* (11-20) PdRh surface (P3m1), film thickness 9.5 Å: r2SCAN meta-GGA density of states within about 0.2 eV of the Fermi level 1.720 states/eV per atom
* MoV$_6$, (100) slab, approximately 9 Å thick, {332} in cubic notation, with titanium replacing the outermost vanadium: HSE06 hybrid DFT density of states within about 0.2 eV of the Fermi level 1.018 states/eV per atom
* (001) CV$_2$ surface (Pbcn), film thickness 10.0 Å: r²SCAN+D3(BJ) density of states within about 0.2 eV of the Fermi level 0.443 states/eV per atom
* (110) InSr$_4$Zn surface (P4/mmm), film thickness 8.4 Å: DFT (PBEsol) density of states within about 0.2 eV of the Fermi level 0.875 states/eV per atom
* (110) AuCa$_2$Sr surface (P4mm), film thickness 5.3 Å: r²SCAN+SOC density of states within about 0.2 eV of the Fermi level 0.873 states/eV per atom
* (100) GeHfTe surface (P4/nmm), film thickness 3.8 Å: DFT (PBEsol) density of states within about 0.2 eV of the Fermi level 0.751 states/eV per atom
* (110) Ga$_2$PdRu surface (P4/mmm), film thickness 8.6 Å: DFT (PBEsol) density of states within about 0.2 eV of the Fermi level 0.496 states/eV per atom
* PtB, (11-20) film, about 9 Å thick, with Ag for the outermost Pt: DFT (PBEsol) density of states within about 0.2 eV of the Fermi level 0.188 states/eV per atom
* (100) C$_4$HfNb$_5$ surface (C2/m), film thickness 13.2 Å: HSEsol density of states within about 0.2 eV of the Fermi level 0.400 states/eV per atom
* (10-10) Pd$_2$SbZr surface (P6$_3$/mmc), film thickness 3.8 Å: DFT (PBEsol) density of states within about 0.2 eV of the Fermi level 0.916 states/eV per atom
* (110) FeInZr$_2$ surface (P4/mmm), film thickness 8.9 Å: HSE06 hybrid DFT density of states within about 0.2 eV of the Fermi level 0.387 states/eV per atom, spin polarisation near the Fermi level 13.29 %, largest spin moment on one atom 2.346 μB
* (100) Al$_5$Ni$_2$TaTi$_2$ surface (P4/mbm), film thickness 17.2 Å: BEEF-vdW density of states within about 0.2 eV of the Fermi level 0.605 states/eV per atom
* V$_3$S$_4$ (trivanadium tetrasulfide) (C2/m): HSE06 hybrid DFT (remark: not the ground state) density of states within about 0.2 eV of the Fermi level 0.106 states/eV per atom, spin polarisation near the Fermi level 18.61 %, largest spin moment on one atom 1.949 μB
* (100) N$_4$Nb$_2$VZr surface (Imm2), film thickness 4.5 Å: DFT (PBEsol) density of states within about 0.2 eV of the Fermi level 0.782 states/eV per atom
* (110) Al$_4$MnPd$_3$ surface (P4/mmm), film thickness 10.5 Å: HSE12 density of states within about 0.2 eV of the Fermi level 0.281 states/eV per atom, spin polarisation near the Fermi level -10.53 %, largest spin moment on one atom 4.015 μB
* (10-10) N$_2$OTi$_6$ surface (P-31m), film thickness 17.8 Å: WC density of states within about 0.2 eV of the Fermi level 0.810 states/eV per atom
* Al$_3$PdRh$_2$Zr$_3$ (P-62m): DFT (PBEsol) density of states within about 0.2 eV of the Fermi level 0.494 states/eV per atom
* YGeS (I4/mmm), (100) surface, 5.6 Å film: HSE06 hybrid DFT (remark: doubtful) density of states within about 0.2 eV of the Fermi level 0.275 states/eV per atom
* Mo2Co3Si4 (Imm2), (010) surface, 11.6 Å film: DFT (PBEsol) density of states within about 0.2 eV of the Fermi level 0.407 states/eV per atom
* Ca$_2$PPt, (010) slab, film thickness ~9 Å, plane indexed on the ordered lattice: DFT (PBEsol) density of states within about 0.2 eV of the Fermi level 0.535 states/eV per atom
* (110) CoLaPdSb$_2$ surface (P4/nmm), film thickness 4.5 Å: vdW-DF2 density of states within about 0.2 eV of the Fermi level 0.784 states/eV per atom
* (110) NbRh$_3$Ti$_2$ surface (P4/mmm), film thickness 4.1 Å: HSE06 hybrid DFT density of states within about 0.2 eV of the Fermi level 0.804 states/eV per atom
* (001) FeNb$_8$ surface (Fmmm), film thickness 13.6 Å: N12 density of states within about 0.2 eV of the Fermi level 1.127 states/eV per atom
* YSi2 (P6/mmm), (10-11) surface, 13.1 Å film: r2SCAN meta-GGA density of states within about 0.2 eV of the Fermi level 0.501 states/eV per atom
* (110) AuCaLaZn surface (F-43m), film thickness 10.3 Å: r2SCAN meta-GGA density of states within about 0.2 eV of the Fermi level 0.785 states/eV per atom
* (001) Au$_3$Pd$_4$Sn$_2$ surface (C2/m), film thickness 8.4 Å: DFT (PBEsol) density of states within about 0.2 eV of the Fermi level 0.472 states/eV per atom
* Mo$_2$Ti, (110) slab, t ≈ 11 Å, outermost Ti atoms replaced with Al: optB88-vdW density of states within about 0.2 eV of the Fermi level 0.865 states/eV per atom
* (110) AgLaZn$_2$ surface (Fm-3m), film thickness 7.2 Å: r²SCAN+SOC density of states within about 0.2 eV of the Fermi level 0.823 states/eV per atom
* PtRhScY (P4mm): HSE06 hybrid DFT (remark: doubtful) density of states within about 0.2 eV of the Fermi level 0.475 states/eV per atom, mean Fermi velocity 6.196 10⁵ m/s
* (10-11) Al$_4$Cu surface (R-3m), film thickness 12.1 Å: r2SCAN meta-GGA density of states within about 0.2 eV of the Fermi level 0.323 states/eV per atom
* CuZnOS (P3m1), (11-20) surface, 5.0 Å film: r2SCAN meta-GGA density of states within about 0.2 eV of the Fermi level 0.756 states/eV per atom
* (100) BaFPRu surface (P4/nmm), film thickness 10.2 Å: EV93 density of states within about 0.2 eV of the Fermi level 0.277 states/eV per atom